DFT results

CoPdGe2 [No. 14], 2 + 2 superlattice / PBEsol / volume per atom: 14 Å³/atom